Simulation summary

AlBGa3N5 (R3m) was studied in r²SCAN+SOC, where its hole mass (harmonic mean over directions) equals 0.581 m_e.

dihafnium sulfide (P6_3/mmc) (-1.6% strain applied along the [1-100] axis) was studied in MACE-MPA-0 (machine-learned potential), where its volume equals 19.5 Å³/atom.

CdHgSeTe (Pmm2) (+2% biaxial strain in the (010) plane) was studied in hybrid DFT (HSE06), where its calculated smallest direct gap equals 0.314 eV.

Within BLYP, Sn8Pb (I4/mmm) (remark: doubtful: it includes the strain energy of another functional's geometry) is found to have a formation energy of 0.30 eV/atom.

Within PBEsol+D3, CH6N4O4 (P21/c) is found to have a calculated band gap of 1.80 eV.

Nb6FePd (Pm-3) was studied in DFT (PBEsol), where its Poisson's ratio (Hill average) equals 0.321, its longitudinal speed of sound in a polycrystal equals 5.936 km/s, its transverse speed of sound in a polycrystal equals 3.048 km/s and its elastic Debye temperature equals 400.7 K.

Within TM, PdSe5 (C2/m) (remark: doubtful: it relaxed to a cell whose proportions differ from the given one's by over 8%) is found to have a formation energy of -0.08 eV/atom.

alpha-PbO2-type stannic oxide (biaxially strained by -4.5% in the (100) plane) was studied in DFT (r2SCAN) (remark: doubtful: two programs disagree under PBEsol), where its energy relative to the unstrained cell equals 40.20 meV/atom.

Within DFT (r2SCAN), Na2MgSnS4 (I-42m) (remark: doubtful) is found to have a hole mass (harmonic mean over directions) of 0.829 m_e.

AuFeTi4 (P4/mmm) was studied in DFT (r2SCAN), where its calculated band gap equals 0.00 eV.

Within MACE-MPA-0 (machine-learned potential), ordered Sn0.2Ge0.8Se (C2/m) (+0.5% strain applied along the [100] axis) is found to have a volume of 23.6 Å³/atom.

Within hybrid DFT (HSE06), lanthanum arsenate (I4_1/amd) (biaxially strained by -3% in the (001) plane) is found to have a strain normal to the (001) plane of 2.280 %.

AgCuO3P (Pc) was studied in DFT (r2SCAN), where its electron effective mass equals 1.86 m_e.

Te5V (Cmcm) was studied in BEEF-vdW, where its volume equals 33.7 Å³/atom.

Within TASK, AlCoFe (P3m1) is found to have a density of states within about 0.2 eV of the Fermi level of 0.718 states/eV per atom, a spin polarisation near the Fermi level of -54.57 % and a largest spin moment on one atom of 2.813 μB.

stannite-type Cu2SiTe4Zn (+1.5% strain applied along the [110] axis) was studied in PET-MAD-S 1.6 (machine-learned potential), where its volume equals 26.8 Å³/atom.

C4H6N6S3 (C2/c) was studied in HSE06+D3(BJ) (remark: doubtful: it includes the strain energy of another functional's geometry), where its formation energy equals 0.02 eV/atom.

C2N2Te3 (Pnma) was studied in rVV10, where its formation energy equals 0.45 eV/atom.

AlLaNi (C2/m) was studied in MACE-MPA-0 (machine-learned potential), where its formation energy equals -0.53 eV/atom.

Within PET-OMat-S (machine-learned potential), AuPd4Sc (F-43m) (cell parameters taken from ErAuPd4) is found to have a bulk modulus of 118 GPa.

Co4Ga2MnV (R-3m) (+3% (0001) biaxial strain, out-of-plane dimension fixed) was studied in DFT (r2SCAN) (remark: doubtful), where its mean distance to the nearest neighbour equals 2.445 Å, its shortest distance from V to its first shell of neighbours equals 2.386 Å and its longest distance from V to its first shell of neighbours equals 2.555 Å.

HfS2Se4Zr2 (P3m1) was studied in r²SCAN+rVV10 (remark: doubtful: two programs disagree under rev-vdW-DF2), where its calculated band gap equals 0.61 eV.

Within LMBJ, CsRbCdFeH6 (P3m1) is found to have an electron effective mass of 1.64 m_e.

Co6Ge6U (P6/mmm) was studied in DFT (PBEsol), where its lattice constant a equals 5.024 Å, its lattice constant c equals 7.806 Å, its density equals 9.997 g/cm³ and its mean distance to the nearest neighbour equals 2.444 Å.